DFT results

| crystal | symmetry | case | functional | remark | result |
|---|---|---|---|---|---|
| B2 SmCd | - | - | r²SCAN | - | near-Fermi-level density of states (DOS, window half-width ≈ 0.2 eV) 3.569 states/eV per atom; ⟨v_F⟩ 1.000 10⁵ m/s; spin polarization around the Fermi energy 84.69 %; largest single-site spin moment (m_max) 5.401 μ_B |
| Fe2PCl | No. 99 | - | PBE | - | near-Fermi-level density of states (DOS, window half-width ≈ 0.2 eV) 0.630 states/eV per atom; ⟨v_F⟩ 2.559 10⁵ m/s; spin polarization around the Fermi energy -23.92 %; largest single-site spin moment (m_max) 2.067 μ_B |
| TaNbCN | No. 156 | - | r²SCAN | - | near-Fermi-level density of states (DOS, window half-width ≈ 0.2 eV) 0.394 states/eV per atom; ⟨v_F⟩ 4.537 10⁵ m/s |
| TaW intermetallic | No. 10 | - | r2SCAN+SOC | - | near-Fermi-level density of states (DOS, window half-width ≈ 0.2 eV) 0.751 states/eV per atom |
| beta-MoGe2 | I4/mmm | (101) surface, 15.5 Å film | PBE | - | near-Fermi-level density of states (DOS, window half-width ≈ 0.2 eV) 0.482 states/eV per atom |
| B33 HfNi | Cmcm | (001) surface, 12.0 Å film | PBEsol | - | near-Fermi-level density of states (DOS, window half-width ≈ 0.2 eV) 0.768 states/eV per atom |
| W3Ge2Si4 | No. 12 | - | PBE | doubtful | near-Fermi-level density of states (DOS, window half-width ≈ 0.2 eV) 0.135 states/eV per atom |
| CaAgZn intermetallic | No. 12 | (001) surface, slab thickness = 5.3 Å | optB88-vdW | - | near-Fermi-level density of states (DOS, window half-width ≈ 0.2 eV) 0.489 states/eV per atom |
| CuSnO2 (copper tin oxide) | No. 99 | - | PBE+D3 | - | near-Fermi-level density of states (DOS, window half-width ≈ 0.2 eV) 0.467 states/eV per atom; ⟨v_F⟩ 3.189 10⁵ m/s |
| TaSnS4 (tantalum tin sulfide) | No. 10 | - | r2SCAN+D3(BJ) | - | near-Fermi-level density of states (DOS, window half-width ≈ 0.2 eV) 0.409 states/eV per atom |
| HfVS4 (hafnium vanadium sulfide) | No. 10 | two-dimensional crystal, 4L | LDA | - | near-Fermi-level density of states (DOS, window half-width ≈ 0.2 eV) 0.591 states/eV per atom; spin polarization around the Fermi energy 49.02 %; largest single-site spin moment (m_max) 0.663 μ_B |
| ZrNi intermetallic | - | (010) slab, with a thickness of about 15 Å | PBE | - | near-Fermi-level density of states (DOS, window half-width ≈ 0.2 eV) 0.870 states/eV per atom |